r2SCAN+rVV10 with HSE06 band edges run on WB2(0001) (P63/mmc)/4H SiC(10-10) stack, coincidence cell 3 (remark: this method failed a lab check: a barrier's change between two metals on one substrate) finished: electron barrier = 1.68 eV, hole barrier = 1.46 eV
r2SCAN+rVV10 with HSE06 band edges run on Ti(11-20)/ML WSSe (Se side down) contact (remark: this method failed a lab check: a barrier's change between two contacts, against spectra) finished: electron barrier = 0.660 eV, hole barrier = 1.27 eV
r2SCAN+rVV10 run on ZrPtGe(100) (Pnma)/LiF(100) (Fm-3m) stack (remark: this method failed a lab check: work of separation) finished: work of separation = 0.729 J/m²
r2SCAN+rVV10 run on SrSnO3(010) (Pnma)/BaTiO3(100) (P4mm) stack finished: work of separation = 3.00 J/m², shortest distance across = 1.93 Å, interface dipole = -2.69 eV
r2SCAN+rVV10 run on YOF(0001) covered by Y(0001) (remark: this method failed a lab check: a work of adhesion's change between two substrates) finished: work of separation = 0.840 J/m², work of adhesion (at most twice the metal's surface energy) = 0.838 J/m², contact angle = 108 degrees
r2SCAN+rVV10 run on SrN6(113) (Fddd)/CuGaSe2(101) (I-42d) stack finished: work of separation = 0.553 J/m², shortest distance across = 2.08 Å, interface dipole = -1.24 eV
r2SCAN with HSE06 band edges run on Eu/CdSe(0001) contact (remark: this method failed a lab check: a barrier's change between two contacts on one III–V crystal; this method failed a lab check: a barrier's change between two nitrides or other such compounds on Si or Ge) finished: electron barrier = -0.469 eV, hole barrier = 1.88 eV
r2SCAN+rVV10 with HSE06 band edges run on MgCl2(0001) (P-3m1)/WS2(0001) (P63/mmc) heterojunction finished: valence offset (film less substrate) = -3.54 eV, conduction offset (film less substrate) = 1.96 eV
r2SCAN+rVV10 run on KBr(100) (Fm-3m)/RbLaSe2(10-14) (R-3m) stack finished: work of separation = 0.523 J/m², shortest distance across = 3.20 Å, interface dipole = -0.388 eV
r²SCAN run on Mg4NaRe2Rh18Y13Zr2 (P4/mmm) finished: density = 8.19 g/cm³, energy above competing phases = 163 meV/atom, cohesive energy = 5.26 eV/atom, states at Fermi level = 0.41 per eV per atom
r2SCAN+rVV10 run on Nb(110) (Im-3m)/LiF(100) (Fm-3m) stack finished: shortest distance across = 2.48 Å, interface dipole = 2.30 eV
HSE06+SOC run on GeSn (12.5% Sn)/SiSn (9.375% Sn) interface, coherently strained to (001)-oriented Si0.59Ge0.41 finished: electron barrier from the first layer into the second = -0.319 eV, hole barrier from the first layer into the second = 0.914 eV, theoretical second layer's gap = 0.860 eV
r2SCAN+rVV10 run on ScSb(100) (Fm-3m)/CdO(100) (Fm-3m) stack (remark: this method failed a lab check: work of separation) finished: work of separation = 1.37 J/m²
r2SCAN+rVV10 run on NiAl(110) (Pm-3m)/SnO2(110) (P42/mnm) stack, coincidence cell 2 (remark: this method failed a lab check: work of separation) finished: work of separation = 1.62 J/m²
r2SCAN+rVV10 run on RbHoO2(0001) (R-3m)/HfO2(101) (P42/nmc) stack finished: work of separation = 0.263 J/m², shortest distance across = 3.31 Å, interface dipole = -0.749 eV
r2SCAN+rVV10 run on MgO(100) (Fm-3m)/AlInP2(100) (P-4m2) [zincblende (110)] stack finished: work of separation = 0.552 J/m², shortest distance across = 1.87 Å, interface dipole = -2.54 eV
r2SCAN+rVV10 run on P63/mmc Ti(0001) on Cmce Bi2TeO6(111) finished: shortest distance across = 1.86 Å, interface dipole = 0.440 eV
HSE06+SOC run on InGaAs (43.75% In)/InAlP (56.25% In) interface, coherently strained to (001)-oriented In0.25Ga0.75As finished: electron barrier from the first layer into the second = 0.610 eV, hole barrier from the first layer into the second = 0.723 eV, theoretical first layer's gap = 0.747 eV, theoretical second layer's gap = 2.08 eV
r2SCAN+rVV10 with HSE06 band edges run on CuBr(110) (F-43m)/BaTi2O5(10-1) (C2) heterojunction finished: valence offset (film less substrate) = 1.85 eV, conduction offset (film less substrate) = 0.462 eV
r2SCAN+rVV10 run on PtTeS/MoS2 vdW heterojunction finished: binding energy = 16.2 meV/Å², spacing = 3.38 Å, interface dipole = 0.0879 eV
r2SCAN+rVV10 run on monolayer antimonene on Cu(110) finished: unrelaxed work of separation = 1.21 J/m², spacing = 2.39 Å, work function of the contact = 4.49 eV, change of vacuum level on adding the sheet = -0.382 eV
r²SCAN run on ordered In0.8Ga0.2N (P21) finished: volume = 14.6 Å³/atom
r²SCAN run on Y2InAs2 (P4/nmm), (001) surface (remark: perhaps lowered by a distortion) finished: surface energy = 0.40 J/m2
r2SCAN+rVV10 with HSE06 band edges run on GaAs(110) (F-43m)/GaP(110) (F-43m) heterojunction finished: valence offset (film less substrate) = 0.605 eV, conduction offset (film less substrate) = -0.302 eV